DFT results

| crystal | space group | case | method | remark | result |
|---|---|---|---|---|---|
| gas-phase reaction GeCl3(NCO) → GeCl3 + NCO | - | - | a collision-limit estimate on PBE0-D3(BJ) | not checked against measurements | log10 of an upper bound on the high-pressure rate constant in s⁻¹ (200 °C) -22.5; log10 of an upper bound on the high-pressure rate constant in s⁻¹ (300 °C) -15.3; log10 of an upper bound on the high-pressure rate constant in s⁻¹ (400 °C) -10.3 |
| amorphous InGaZnO_x (In/Ga/Zn molar ratio 1/4/1) | - | Ga atom (neighbours O at 1.86, 1.91, 1.92 and 2.13 Å; H at 1.83 Å; nearest metal Ga at 3.00 Å; 1.83 Å from the defect) with the most spin in its sphere at an O vacancy holding two H (charge +1; as H2; the missing O was bonded to 1 In and 2 Ga; nearest metals Ga at 2.1 Å, In at 2.5 Å, Ga at 2.6 Å, Ga at 2.9 Å and Ga at 3.4 Å) | LAK on r2SCAN geometries | a learned potential made the glass; this form is never the stable one in HSE06 | net s spin on the atom (in its PAW sphere) 0.077 electrons; net p spin on the atom (in its PAW sphere) 0.092 electrons; net d spin on the atom (in its PAW sphere) 0.013 electrons |
| interstitial O in amorphous In-Ga oxide (In:Ga = 1:1) | - | at a site where it rests at charge 0 as a peroxide ion, with O bonded to Ga at 1.90 Å, In at 2.18 Å, In at 2.53 Å, and O bonded to In at 2.13 Å, In at 2.43 Å, Fermi level at the conduction band minimum, against ½O2 | HSE | a learned potential made the glass; not checked against measurements, and a related check on crystals missed; one site in one model | formation energy (charge 0) 1.14 eV; formation energy (charge -2) -0.76 eV |
| amorphous InGaZnO4 generated with a cooling rate of 3 K/ps | - | O atom (bonded to 1 Ga and 3 Zn; 3.77 Å from the defect) at interstitial H (charge -1; as a hydroxyl; nearest metals Zn at 2.3 Å, Zn at 2.5 Å, In at 2.6 Å, In at 2.6 Å and Ga at 3.0 Å) | r²SCAN | such values missed their lab check; a learned potential made the glass; it may ionize in a larger cell; metals trap two of the electrons, and in HSE06 such forms are almost never as stable as charge +1 | quadrupole coupling C_Q of ¹⁷O 2.98 MHz; field-gradient asymmetry η 0.63 |
| Cp-covered Al/Ni-terminated NiAl(110) | - | surface cell area 1.64 nm² | rev-vdW-DF2 | - | work function (0.6 per nm²) 4.37 eV; mean Bader charge per adsorbate (0.6 per nm²) -0.88 e; work function (1.2 per nm²) 3.99 eV; mean Bader charge per adsorbate (1.2 per nm²) -0.90 e; work function (1.8 per nm²) 3.85 eV; mean Bader charge per adsorbate (1.8 per nm²) -0.82 e |
| α-quartz SiO2 | P3_221 | N(O)–Na(i) center, charge +1, C1 symmetry, local vibrational mode: the highest of 2, an asymmetric Si-N-Si stretch, in a phonon gap | RPBE at r2SCAN's lattice | its lab check passed, but had no case like this | harmonic wavenumber 988 cm-1 |
| initially bare (10-10)-oriented GaN after a surface uptake of 9.1 × 10¹⁴ HF/cm² | - | 0.99 nm² surface cell | r2SCAN+rVV10 | a rebuilt layer, which a real surface needn't reach; from a provisional projection | mean ICOHP of the intact back bonds to Ga before the modification (surface N bonded to 1 H of the added atoms) -7.05 eV; mean ICOHP of the intact back bonds to Ga after the modification (surface N bonded to 1 H of the added atoms) -5.72 eV |
| MoSi2 | I4/mmm | dissolved Au, rich limits set by the pure elements or spontaneous vacancies, ignoring other compounds | r²SCAN | not checked against measurements; may not be converged with the cell's size; this route is in doubt | equilibrium activation energy of diffusion as an interstitial, from its most stable site (Mo-rich) 5.23 eV; equilibrium activation energy of diffusion as an interstitial, from its most stable site (Si-rich) 4.52 eV |
| ullmannite (NiSbS) | - | r2SCAN-optimized geometry | PBEsol + Boltzmann transport with a constant relaxation time | the same calculation in r2SCAN missed its lab check on Hall coefficients for a constant mean free path; the mean Hall coefficient's sign depends on the scattering that is assumed; may not be converged | ordinary weak-field Hall coefficient at 295 K (negative if electron-like) -8.27 ×10⁻¹⁰ m³/C |
| Ni2Si | Pnma | (101) surface, outer planes as cut: Ni/Ni/Si/Ni at depths of 0.0/0.9/1.1/1.4 Å, axes: 5.0 × 3.7 × 7.0 Å | r2SCAN+rVV10//rev-vdW-DF2 | not checked against measurements | surface energy (at mid-range chemical potentials) 2.81 J/m2 |
| near-interface Ge dangling bond (back bonds: 2 Ge, 1 O) in GeO2 on Ge(001) | - | 0.9 Å into the Ge from interface 1, total charge +1, reaction: Ge-H + H on an anion → bare Ge + H2 | r2SCAN + harmonic transition-state theory | one path at one site in one model; only H's modes are counted; no tunnelling; not checked against measurements | kinetic isotope effect on the reverse rate, hydrogen over deuterium (at 125 °C) 1.7; kinetic isotope effect on the reverse rate, hydrogen over deuterium (at 400 °C) 1.7 |
| the gas-phase reaction SbH2(OEt) → SbH2(OH) + C2H4 | - | - | PBE0-D3(BJ) | not checked against measurements | activation enthalpy at 298 K (one step) 248.4 kJ/mol; activation entropy at 298 K and 1 bar (one step) 13 J/(mol K) |
| (110)-oriented silicon with hydrogen surface termination outside the reaction site | - | band of the Ge-Si stretch of SiH3 bonded to Ge (mixed with the motion of the slab's own bonds; one mode per cell) at the reacting site before the step SiH3* → SiH* + H2(g) (at two bonded surface atoms (Ge-SiH3 and Ge-H)), cell area 1.3 nm² | r2SCAN+rVV10 | - | mean length of the stretching bonds 2.391 Å; Cartesian force constant between the bond's two atoms (along the bond) 8.0 eV/Å² |
| reaction TaCp(CO)4(g) + 3 AlH3(N(CH3)3)(g) → Al3Ta(s) + CpH(g) + 3 N(CH3)3(g) + 4 CO(g) + 4 H2(g) | - | - | RPBE//rev-vdW-DF2 | this method missed its lab check, putting depositions too far uphill | electronic reaction energy 1.51 eV; reaction free energy with each gas at 1 bar (200 °C) -3.78 eV; reaction free energy with each gas at 1 bar (300 °C) -4.81 eV; reaction free energy with each gas at 1 bar (400 °C) -5.83 eV |
| aqueous speciation reaction [MoO2(OH)2(H2O)] + C3H4O4 = [MoO2(C3H3O4)(OH)(H2O)] + H2O | - | ligand, in any protonation state: malonate | PBE0-D3(BJ)/SMD//B3LYP-D4 with 12 explicit outer waters | not checked against measurements, and ωB97M-V/SMD's mean absolute error on binding constants is 1.8 log units | log10 of the equilibrium constant at 25 °C 1.6 |
| initially bare Rh(111), after adsorbing 8.0 H per nm² | - | removal of one surface atom as Rh(g), 0.75 nm² cell | RPBE//r2SCAN+rVV10 | not checked against measurements; an upper bound; its electronic state is in doubt; r2SCAN+rVV10's magnetism here may be an artefact | removal energy (at the easiest site found, with any ligands taken from the surface) 5.98 eV |
| regular Al-O bond near the interface of Al2O3 on Ga-terminated GaAs(001) | - | 1.2 Å into the amorphous Al2O3 from interface 1, the upper cation-terminated (001) face of GaAs against Al2O3, total charge 0, reaction: Al-O + HF → Al-F + H-O | RPBE | one path at one site in one model; the bonds that change differ from those named; may include a change elsewhere in the stack; not checked against measurements | reverse barrier 1.41 eV |
| amorphous Si3N4 with 4.3 NH2 and 4.3 NH per nm² | - | reaction [C5H9O2]* + Ru(EtCp)2 → EtCp* + [C5H9O2]Ru(EtCp) (Ru(EtCp)2 = bis(ethylcyclopentadienyl)ruthenium) at a full inhibitor layer of pivalic acid (bound by tBuCOOH + NH2* → C5H9O2* + NH3; 3.4 per nm²), 1.16 nm² cell, gas at 10 Pa | transition-state theory on HSE06-D3(BJ)//r2SCAN+rVV10 | not checked against measurements; from a constrained structure, not a true saddle; its edge-sharing tetrahedra may be unusually reactive; one patch of a glass that a learned potential made; other bonds change too; the final products' energy is unknown; the slab has a lower form; with estimated vibrations | log10 of the net rate per site in s⁻¹, ignoring competing reactions (150 °C) -111.4; log10 of the net rate per site in s⁻¹, ignoring competing reactions (250 °C) -90.4; log10 of the net rate per site in s⁻¹, ignoring competing reactions (350 °C) -76.1 |
| B4C | Cm | interstitial Si | HSE | a lower state may be missing; the guest may have taken a host atom's site; this method missed its lab check | lowest stable charge -2 e |
| monoclinic HfO2 | P2_1/c | In(i), in the energetically most favorable arrangement on its migration route | r²SCAN | a rival form or path lies close; not checked against measurements | lowest principal value of the elastic dipole (positive if it expands the crystal) (charge +3, Fermi level at the valence band top) 6.1 eV; middle principal value of the elastic dipole (positive if it expands the crystal) (charge +3, Fermi level at the valence band top) 20.8 eV; highest principal value of the elastic dipole (positive if it expands the crystal) (charge +3, Fermi level at the valence band top) 29.4 eV |
| dissociative electron attachment to gas-phase SnO(OH)2 yielding Sn(OH)2⁻ + O | - | - | PBE0-D3(BJ)//ωB97X-D3(BJ) | not checked against measurements | thermochemical threshold energy at 0 K 1.74 eV |
| IrF2 adsorbed on Ir(211) | - | - | RPBE//rev-vdW-DF2 | the same calculation in rev-vdW-DF2 missed its lab check; some starts fell apart, so it may be short-lived | formation energy (against Ir(s), HF(g) and H2(g)) 0.63 eV |
| amorphous InGaZnO_x (In/Ga/Zn molar ratio 5/1/6) | - | Zn atom (bonded to 4 O; 2.93 Å from the defect) at interstitial H (charge -1; as H on metal; nearest metals Ga at 1.6 Å, Ga at 2.4 Å, Zn at 2.4 Å, Zn at 2.9 Å and In at 3.2 Å) | HSE06 on r2SCAN geometries | such values missed their lab check; a learned potential made the glass; usually not the lowest form at this charge | quadrupole coupling C_Q of ⁶⁷Zn 29.9 MHz |
| Ru(CO)4(a) → Ru(CO)3(a) + CO(a) on hydrogen-precovered ruthenium (0001) at 3.9 H nm⁻² | - | surface cell area 1.02 nm² | harmonic transition-state theory on r2SCAN+rVV10//rev-vdW-DF2 | the same calculation in rev-vdW-DF2 missed its lab check on clean surfaces' barriers; the search may have missed a lower arrangement of the layer; an earlier saddle may be higher; may be too fast, as any rise to the separated fragments isn't counted | log10 of the reaction probability per collision from the gas (300 °C, if the layer doesn't block it) 0.0 |
| clean (111) surface of platinum | - | one impact of a neutral 4 eV Xe atom, 45° off-normal incidence, aimed along a line 1.71 Å from one top-layer Pt atom and 0.47 Å from another, substrate temperature 0 K, at the instant of maximum force on the projectile | r2SCAN+rVV10 on r2SCAN geometries | not checked against measurements; one trajectory, not a mean | potential energy (relative to the slab at rest and the projectile far away) 1.13 eV |
| (O2)_i in amorphous In–Ga–Zn–O (In:Ga:Zn = 1:1:2) | - | at a site beside a void where it rests at charge 0 as a triplet O2 molecule, with O bonded to no metal, and O bonded to Zn at 2.36 Å, Zn at 2.44 Å | r²SCAN | a learned potential made the glass; not checked against measurements, and a related check on crystals missed; one site in one model | transition level below conduction band (0/-2) 0.44 eV; transition level below conduction band (0/-1) 0.39 eV; transition level below conduction band (-1/-2) 0.50 eV |
| carbon at the asymmetric Σ9 (111)/(-1-15)[1-10] tilt boundary in face-centered cubic copper | - | lowest-energy site, one solute atom per 1.00 nm² | r²SCAN | - | shortest C-Cu distance from the solute 1.98 Å; Bader charge of the C solute -1.04 e; Voronoi volume of the C solute 7.3 Å³ |
| monoclinic ZrO2 | - | v(O)–v(O) center, charge +1, spin 1/2, on the O site with 4 Zr at a mean 2.21 Å and the O site with 3 Zr at a mean 2.09 Å, about C1 symmetry, nucleus: Zr with 7 O at 2.06 to 2.27 Å, 3.41 Å from the atom with the most spin | DD-PBE0 on HSE06 geometries | not checked against measurements | quadrupole coupling eQVzz/h of ⁹¹Zr -28.7 MHz |
| zinc-blende BP | F-43m | Cu(i) | HSE06 + a hydrogenic model with r2SCAN's band mass | a lower state may be missing; less sure for a partly filled d or f shell; this method missed its lab check | transition level above valence band (+1/0) 1.91 eV; transition level below conduction band (+1/0) 0.06 eV |
| gas-phase dissociative ionization e⁻ + AlH(nPr) → AlH⁺ + nPr + 2 e⁻ | - | - | ωB97M-V//ωB97X-D3(BJ) | not checked against measurements | thermochemical threshold energy at 0 K 9.82 eV |
| N on Si's site in free-standing monolayer MoSi2N4 | - | - | HSE | an unsure charge correction; such values missed their lab check | transition level above valence band (-1/-2) 2.54 eV; transition level below conduction band (-1/-2) -0.26 eV; transition level relative to the vacuum level (-1/-2) -3.25 eV |
| LiTaO3 | R3c | LiNbO3-type, (01-12)[01-1-1] shear, other stress components relaxed | GGA-PBEsol | - | true shear stress (at 1.4% shear strain) 1.12 GPa; true shear stress (at 3.5% shear strain) 2.77 GPa; true shear stress (at 7% shear strain) 5.40 GPa; true shear stress (at 10.5% shear strain) 7.81 GPa; true shear stress (at 12.2% shear strain) 8.91 GPa; true shear stress (at 14% shear strain) 9.79 GPa |